Ca<sub>2</sub>Pt<sub>3</sub>O<sub>8</sub> (R-3m) (temperature: 300) was studied in Boltzmann equation in PET-MAD, on a structure that the potential relaxed and DFT didn't, where its MLIP-BTE fraction of phonon thermal conductivity arising from intermode tunneling at 300 K equals 1.14 %, its 4ph share of the total scattering rate of heat-carrying phonons at 300 K (phonon BTE with an ML potential) equals 2.7 %, its MLIP-BTE mean free path Λ<sub>50</sub> at 50% thermal conductivity accumulation at 300 K equals 105.1 nm, its MLIP lattice thermal conductivity in the a direction at 300 K from the phonon BTE equals 26.85 W/mK, its lattice contribution to the thermal conductivity along b at 300 K (Boltzmann transport, ML interatomic potential) equals 26.85 W/mK and its c-axis κ<sub>lat</sub> at 300 K from Boltzmann transport with a machine-learned force field equals 14.20 W/mK.
Within Boltzmann equation in PET-MAD, on a structure that the potential relaxed and DFT didn't, Ba<sub>2</sub>Sr<sub>2</sub>AlAsO<sub>8</sub> (Pc) (temperature: 300) is found to have a MLIP-BTE fraction of phonon thermal conductivity arising from intermode tunneling at 300 K of 48.87 %, a 4ph share of the total scattering rate of heat-carrying phonons at 300 K (phonon BTE with an ML potential) of 18.6 %, a MLIP-BTE mean free path Λ<sub>50</sub> at 50% thermal conductivity accumulation at 300 K of 3.1 nm, a MLIP lattice thermal conductivity in the a direction at 300 K from the phonon BTE of 0.90 W/mK, a lattice contribution to the thermal conductivity along b at 300 K (Boltzmann transport, ML interatomic potential) of 0.92 W/mK and a c-axis κ<sub>lat</sub> at 300 K from Boltzmann transport with a machine-learned force field of 0.76 W/mK.
Within Boltzmann equation in PET-MAD, on a structure that the potential relaxed and DFT didn't, MgZnSe2 (P-4m2) (temperature: 300) is found to have a MLIP-BTE fraction of phonon thermal conductivity arising from intermode tunneling at 300 K of 1.39 %, a 4ph share of the total scattering rate of heat-carrying phonons at 300 K (phonon BTE with an ML potential) of 14.0 %, a MLIP-BTE mean free path Λ<sub>50</sub> at 50% thermal conductivity accumulation at 300 K of 103.6 nm, a MLIP lattice thermal conductivity in the a direction at 300 K from the phonon BTE of 15.18 W/mK, a lattice contribution to the thermal conductivity along b at 300 K (Boltzmann transport, ML interatomic potential) of 15.18 W/mK and a c-axis κ<sub>lat</sub> at 300 K from Boltzmann transport with a machine-learned force field of 10.54 W/mK.
Within Boltzmann equation in PET-MAD, on a structure that the potential relaxed and DFT didn't, Mg<sub>2</sub>ZnN<sub>2</sub> (I4/mmm) (temperature: 300, grain: 20) is found to have a MLIP-BTE fraction of phonon thermal conductivity arising from intermode tunneling at 300 K of 0.42 %, a 4ph share of the total scattering rate of heat-carrying phonons at 300 K (phonon BTE with an ML potential) of 6.2 %, a MLIP-BTE mean free path Λ<sub>50</sub> at 50% thermal conductivity accumulation at 300 K of 72.6 nm, a MLIP lattice thermal conductivity in the a direction at 300 K from the phonon BTE of 37.74 W/mK, a lattice contribution to the thermal conductivity along b at 300 K (Boltzmann transport, ML interatomic potential) of 37.74 W/mK and a c-axis κ<sub>lat</sub> at 300 K from Boltzmann transport with a machine-learned force field of 46.32 W/mK.
Within Boltzmann equation in PET-OMat, on a structure that the potential relaxed and DFT didn't, NiPd<sub>4</sub>O<sub>5</sub> (P4<sub>2</sub>/m) (temperature: 300) is found to have a MLIP-BTE fraction of phonon thermal conductivity arising from intermode tunneling at 300 K of 0.67 %, a 4ph share of the total scattering rate of heat-carrying phonons at 300 K (phonon BTE with an ML potential) of 10.2 %, a MLIP-BTE mean free path Λ<sub>50</sub> at 50% thermal conductivity accumulation at 300 K of 155.6 nm, a MLIP lattice thermal conductivity in the a direction at 300 K from the phonon BTE of 41.28 W/mK, a lattice contribution to the thermal conductivity along b at 300 K (Boltzmann transport, ML interatomic potential) of 41.28 W/mK and a c-axis κ<sub>lat</sub> at 300 K from Boltzmann transport with a machine-learned force field of 48.69 W/mK.
lead(II) molybdate (I4<sub>1</sub>/a) (temperature: 300) was studied in Boltzmann equation in PET-MAD, on a structure that the potential relaxed and DFT didn't, where its MLIP-BTE fraction of phonon thermal conductivity arising from intermode tunneling at 300 K equals 25.02 %, its 4ph share of the total scattering rate of heat-carrying phonons at 300 K (phonon BTE with an ML potential) equals 16.4 %, its MLIP-BTE mean free path Λ<sub>50</sub> at 50% thermal conductivity accumulation at 300 K equals 3.5 nm, its MLIP lattice thermal conductivity in the a direction at 300 K from the phonon BTE equals 1.43 W/mK, its lattice contribution to the thermal conductivity along b at 300 K (Boltzmann transport, ML interatomic potential) equals 1.43 W/mK and its c-axis κ<sub>lat</sub> at 300 K from Boltzmann transport with a machine-learned force field equals 1.17 W/mK. Experiment gives PbMoO4 (I41/a) a thermal conductivity of 1.5 W/(m K) (same along a and c) and a thermal conductivity of 1.5 W/(m K) (along c).
Within Boltzmann equation in PET-MAD, on a structure that the potential relaxed and DFT didn't, zinc sulphide (F-43m) (temperature: 300) is found to have a MLIP-BTE fraction of phonon thermal conductivity arising from intermode tunneling at 300 K of 1.19 %, a 4ph share of the total scattering rate of heat-carrying phonons at 300 K (phonon BTE with an ML potential) of 23.4 %, a MLIP-BTE mean free path Λ<sub>50</sub> at 50% thermal conductivity accumulation at 300 K of 411.7 nm, a MLIP lattice thermal conductivity in the a direction at 300 K from the phonon BTE of 44.33 W/mK, a lattice contribution to the thermal conductivity along b at 300 K (Boltzmann transport, ML interatomic potential) of 44.33 W/mK and a c-axis κ<sub>lat</sub> at 300 K from Boltzmann transport with a machine-learned force field of 44.33 W/mK. Measurements on it find a thermal conductivity of 27.2 W/(m K) (298 K, multispectral-grade CVD) and a thermal conductivity of 0.27 W/(cm K), or 27 W/(m K) (cubic, 300 K).
Within Boltzmann equation in PET-MAD, on a structure that the potential relaxed and DFT didn't, CaHfNi2Sb2 (P-4m2) (temperature: 300) is found to have a MLIP-BTE fraction of phonon thermal conductivity arising from intermode tunneling at 300 K of 2.02 %, a 4ph share of the total scattering rate of heat-carrying phonons at 300 K (phonon BTE with an ML potential) of 3.8 %, a MLIP-BTE mean free path Λ<sub>50</sub> at 50% thermal conductivity accumulation at 300 K of 22.9 nm, a MLIP lattice thermal conductivity in the a direction at 300 K from the phonon BTE of 4.82 W/mK, a lattice contribution to the thermal conductivity along b at 300 K (Boltzmann transport, ML interatomic potential) of 4.82 W/mK and a c-axis κ<sub>lat</sub> at 300 K from Boltzmann transport with a machine-learned force field of 3.74 W/mK.